Simulation summary

Task: estimate the r²SCAN on r²SCAN+rVV10 geometries result for a free-standing (001) film of 6 cation layers cut from antipolar orthorhombic (Pbca) Hf0.5Zr0.5O2 (indexed on a 10.0 × 5.2 × 5.1 Å cell, Hf and Zr in alternate planes, bare, doped with 2 Gd for Hf and 1 O vacancy per 53 Å² cell, dopants in the outermost cation layer) (remark: not checked against measurements; includes a lasting rearrangement of the host).
Answer: ΔE_sol (host + bixbyite Gd2O3 → doped host + monoclinic HfO2) -0.405 eV per Gd and change in the vacuum level difference across the slab relative to the undoped slab (surface closer to the dopants minus surface farther away) -0.17 eV